DFT results

compound & space group & system & functional & remark & result \\
\hline
Ba2AgIn2 & C2/m & (010) surface, 5.2 Å film & HISS & - & calculated band gap 0.00 eV \\
Pd$_6$TiHf$_2$Mg$_3$ & Cmmm, No. 65 & - & optB86b-vdW & doubtful: it includes the strain energy of another functional's geometry & excess enthalpy over a mechanical mixture of P4/mmm MgHfPd$_2$ and P4/mmm MgTiPd$_2$ 3.221 meV/atom \\